Computed values

[LAK with a full core hole on r²SCAN geometries] amorphous Ga-Zn-O with Ga:Zn = 1:5, O atom (neighbours Zn at 1.88 Å (which has 3 O), Zn at 1.96 Å (4 O), Zn at 2.00 Å (4 O), Zn at 2.08 Å (4 O)), pristine structure from quench run 4, 1 eV line broadening, absolute energy scale set by the measured peak of ZnO (remark: such values missed their lab check; a learned potential made the glass): O K-edge XANES peak energy (peak 5 of 5) = 545.4 eV
[r²SCAN with a full core hole] amorphous In-Ga-O with In:Ga = 1:2, O atom (neighbours Ga at 1.75 Å (which has 3 O), In at 2.15 Å (5 O), In at 2.26 Å (7 O); 2.79 Å from the defect) at an O vacancy (charge +2; the missing O was bonded to 2 Ga; nearest metals Ga at 2.2 Å, Ga at 2.7 Å, Ga at 2.9 Å, In at 3.4 Å and In at 3.5 Å), broadening width 1 eV, energies corrected to reproduce the experimental peak in ZnO (remark: such values missed their lab check; a learned potential made the glass): O K-edge XANES peak energy (peak 5 of 5) = 546.5 eV
[LAK with a full core hole on r²SCAN geometries] amorphous In-Zn-O with In:Zn = 1:5, O atom (of a hydroxyl; neighbours Zn at 1.99 Å (which has 4 O), Zn at 2.04 Å (4 O), Zn at 2.10 Å (5 O); H at 0.966 Å; 0.97 Å from the defect) at interstitial H (charge +1; as a hydroxyl; nearest metals Zn at 2.3 Å, Zn at 2.4 Å, Zn at 2.4 Å, Zn at 2.5 Å and Zn at 2.9 Å), broadening width 1 eV, energies corrected to reproduce the experimental peak in ZnO (remark: such values missed their lab check; a learned potential made the glass; includes a lasting rearrangement of the glass): O K-edge XANES peak energy (peak 5 of 5) = 546.4 eV
[r²SCAN with a full core hole] a-InGaZnO (In:Ga:Zn = 3:1:2), O atom (neighbours Zn at 1.95 Å (which has 4 O), In at 2.06 Å (6 O), In at 2.08 Å (5 O)), pristine structure from quench run 7, 1 eV line broadening, absolute energy scale set by the measured peak of ZnO (remark: such values missed their lab check; a learned potential made the glass): O K-edge XANES peak energy (peak 5 of 5) = 544.0 eV
[r²SCAN with half a core hole] amorphous Ga2O3, O atom (neighbours Ga at 1.86 Å (which has 4 O), Ga at 1.87 Å (4 O), Ga at 1.92 Å (4 O); 2.36 Å from the defect) at an O vacancy (charge 0; the missing O was bonded to 3 Ga; nearest metals Ga at 1.6 Å, Ga at 1.8 Å, Ga at 2.1 Å, Ga at 3.1 Å and Ga at 3.3 Å), 1 eV broadening, energy scale calibrated to ZnO's measured peak (remark: such values missed their lab check; a learned potential made the glass): O K-edge XANES peak energy (peak 5 of 6) = 542.6 eV, O K-edge XANES peak energy (peak 6 of 6) = 544.1 eV